Simulation summary

Crystal	Case	Functional	Remark	Result
the Mo-terminated A15 Mo3Si(001) / 7 atomic planes of N-terminated rock-salt TiN(111) / Mo-terminated A15 Mo3Si(001) junction	listed from the bottom up, matched at 3:10:3 surface cells, strained by up to 3.9%, close-packed rows parallel	RPBE	the same calculation in r2SCAN missed its lab check; an idealized interface; a lower structure may exist	work of adhesion (between the TiN and the upper Mo3Si) 3.05 J/m²
aqueous [AlF2(H2O)3-OH2]⁺	before any attack on the bond shown by the dash	ωB97M-V/SMD//B3LYP-D4	-	Al-O Wiberg bond order (bond to the leaving group) 0.33; intrinsic atomic orbital charge on the central Al 1.57 e; intrinsic atomic orbital charge on the leaving O -0.69 e; HOMO energy -12.397 eV; LUMO energy (may be a diffuse state) 0.394 eV